Simulation summary

Formula  Space group  System  expt.  Method  Remark  Result
GaAlO<sub>3</sub> (gallium aluminum oxide)  R-3, rhombohedral  (11-20) surface plane, 7.4 Å thick film  -  SevenNet-0 (machine-learned potential)  -  E<sub>surf</sub> 1.38 J m⁻²
Sb (antimony)  -  (0001) slab, approximately 7 Å thick, with Sn on the outermost Sb sites  -  revPBE  -  DOS near E<sub>F</sub> (about ±0.2 eV) 0.816 states/eV per atom
NbC  P63/mmc  (0001) surface, 4.4 Å film  NbC (Fm-3m): mean surface energy = 2.35 J/m²  revPBE  doubtful: it includes the strain energy of another functional's geometry  E<sub>surf</sub> 1.72 J m⁻²
4H-elemental silver  P6<sub>3</sub>/mmc, hexagonal  -  -  r²SCAN+D3(BJ)  -  DOS near E<sub>F</sub> (about ±0.2 eV) 0.260 states/eV per atom; average v<sub>F</sub> 14.27 10⁵ m/s